DFT results

BiCoSc (F$\bar{4}$3m) by DFT (r2SCAN) -> calculated energy gap 0.0 eV
LaRhNH (Pmmm) by DFT (r2SCAN) -> calculated energy gap 0.0 eV
ZrW4C5 (R-3m) by DFT-PBE -> calculated energy gap 0.0 eV
cesium dibromoiodide (CsIBr$_{2}$) (R$\bar{3}$m) by hybrid DFT (HSE06) -> calculated energy gap 2.8 eV
Ca2Ge2ICl5 (P-3m1) by hybrid DFT (HSE06) -> calculated energy gap 0.0 eV
GaNaK$_{2}$As$_{2}$ (Ibam) by rev-vdW-DF2 -> calculated energy gap 0.9 eV
AgCsCl$_{2}$ (I$\bar{4}$m2) by DD-r2SCANH with spin-orbit coupling -> calculated energy gap 5.8 eV [experiment: AgCsCl2 (Cmcm): optical gap 4.38 eV (powder, indirect, microcrystals grown with NaCl additive (Na/Ag = 0.5), Tauc plot)]
Li$_{2}$GeN$_{2}$ (P2$_{1}$/c) by hybrid DFT (HSE06) -> calculated energy gap 4.2 eV
FeMgCsSe$_{2}$S (Cmcm) by hybrid DFT (HSE06) -> calculated energy gap 2.2 eV
Sc4C3 (I-43d) by hybrid DFT (HSE06) -> calculated energy gap 1.0 eV
AcK$_{3}$Br$_{6}$ (P$\bar{6}$m2) by r2SCAN0 -> calculated energy gap 5.7 eV
vanadyl molybdate (VMoO$_{5}$) (P4/n) by hybrid DFT (HSE06) -> calculated energy gap 3.1 eV [experiment: optical gap 0.9 eV (direct allowed plot, lower of two edges, photoacoustic spectroscopy)]
Cs3GaF6 (C2/m) by hybrid DFT (HSE06) -> calculated energy gap 8.3 eV
HfOs$_{2}$Si (Fm$\bar{3}$m) by DFT (r2SCAN) -> calculated energy gap 0.8 eV
HgCsAs (P6$_{3}$/mmc) by HSEsol -> calculated energy gap 0.0 eV
Sc$_{2}$PbO$_{4}$ (Cmcm) by hybrid DFT (HSE06) -> calculated energy gap 3.5 eV